Computed values

* bilayer of ZrSSe (S-Zr-Se from the bottom) in AbC BaC stacking, stacking sequence read from the bottom up, capital letters denote anions: LDA (remark: not checked against measurements) energy relative to AbC AcB stacking -5.25 meV per unit cell, interlayer spacing between the facing atomic planes 2.899 Å, electrostatic potential step (vacuum above minus below) -186.9 mV, interlayer shear mode of rigid layers 14.8 cm-1, interlayer breathing mode of rigid layers 38.1 cm-1
* an antiparallel bilayer of CdI2-type ZnBr2 on SnSe2 with its upper layer shifted 1/6 of the cell's long diagonal from AbC CbA stacking, sites lettered from the bottom, anions in capitals, strained to a common lattice, AbC AcB is at 1/3: r²SCAN+rVV10 (remark: not checked against measurements) energy relative to AbC AcB stacking 39.42 meV per unit cell, interlayer spacing between the facing atomic planes 3.617 Å, electrostatic potential step (vacuum above minus below) 62.2 mV
* an antiparallel bilayer of CdI2-type ZnBr2 on ZrS2 in AbC BaC stacking, sites lettered from the bottom, anions in capitals, strained to a common lattice: HSE06-D3(BJ) on r²SCAN+rVV10 geometries (remark: not checked against measurements; sensitive to the layer spacing, which this method didn't relax) energy relative to AbC AcB stacking 11.91 meV per unit cell
* PtSSe-on-PtS2 bilayer, AbC CbA stacked, with the PtSSe layer ordered S-Pt-Se upward, stacking order: bottom → top, anions: uppercase, in-plane lattices: strained to match: rev-vdW-DF2 (remark: not checked against measurements; sensitive to the choice of valence shells) energy relative to AbC AcB stacking 118.74 meV per unit cell, interlayer spacing between the facing atomic planes 3.637 Å
* antiparallel bilayer of CdI2-type CaBr2 in AbC CbA stacking, stacking sequence read from the bottom up, capital letters denote anions: rev-vdW-DF2 (remark: not checked against measurements; sensitive to the choice of valence shells) energy relative to AbC AcB stacking 60.92 meV per unit cell, interlayer spacing between the facing atomic planes 3.850 Å
* PtSSe/HfS2 heterobilayer (PtSSe on top, Se-Pt-S from the bottom) with the top layer slid 5/6 of the long cell diagonal from AbC CbA stacking, upper-case anion and lower-case cation sites, lettered from below, strained to a common lattice, AbC AcB located at 1/3: r²SCAN+rVV10 (remark: not checked against measurements) energy relative to AbC AcB stacking 49.77 meV per unit cell, interlayer spacing between the facing atomic planes 3.469 Å, electrostatic potential step (vacuum above minus below) -668.8 mV
* SnSSe/SnS2 heterobilayer (SnSSe on top, Se-Sn-S from the bottom) with the top layer slid 1/6 of the long cell diagonal from AbC CbA stacking, upper-case anion and lower-case cation sites, lettered from below, strained to a common lattice, AbC AcB located at 1/3: r²SCAN+rVV10 (remark: not checked against measurements) energy relative to AbC AcB stacking 48.77 meV per unit cell, interlayer spacing between the facing atomic planes 3.548 Å, electrostatic potential step (vacuum above minus below) -297.3 mV
* a bilayer of HfSSe (Se-Hf-S from the bottom) on HfSe2 with its upper layer shifted 1/6 of the cell's long diagonal from AbC CbA stacking, sites lettered from the bottom, anions in capitals, strained to a common lattice, AbC AcB is at 1/3: r²SCAN+rVV10 (remark: not checked against measurements) energy relative to AbC AcB stacking 41.65 meV per unit cell, interlayer spacing between the facing atomic planes 3.499 Å, electrostatic potential step (vacuum above minus below) 85.2 mV
* a bilayer of BiTeBr (Te-Bi-Br from the bottom) midway between AbC AcB and AbC BaC stacking, sites lettered from the bottom, anions in capitals: rev-vdW-DF2 (remark: not checked against measurements; sensitive to the choice of valence shells) energy relative to AbC AcB stacking 18.28 meV per unit cell, interlayer spacing between the facing atomic planes 3.227 Å
* bilayer MgBr2 (antiparallel, midway between AbC AcB and AbC BaC), stacking sequence read from the bottom up, capital letters denote anions: r²SCAN+rVV10 (remark: not checked against measurements) energy relative to AbC AcB stacking 10.78 meV per unit cell, interlayer spacing between the facing atomic planes 3.412 Å
* antiparallel bilayer of CdI2-type ZnBr2 on PtSe2 with its upper layer shifted 5/12 of the cell's long diagonal from AbC CbA stacking, upper-case anion and lower-case cation sites, lettered from below, strained to a common lattice, AbC AcB located at 1/3: r²SCAN+rVV10 (remark: not checked against measurements) energy relative to AbC AcB stacking 6.76 meV per unit cell, interlayer spacing between the facing atomic planes 3.308 Å, electrostatic potential step (vacuum above minus below) 188.8 mV
* a bilayer of ZrSSe (S-Zr-Se from the bottom) on HfSe2 midway between AbC AcB and AbC BaC stacking, sites lettered from the bottom, anions in capitals, strained to a common lattice: r²SCAN+rVV10 (remark: not checked against measurements) energy relative to AbC AcB stacking 11.06 meV per unit cell, interlayer spacing between the facing atomic planes 3.216 Å, electrostatic potential step (vacuum above minus below) -88.6 mV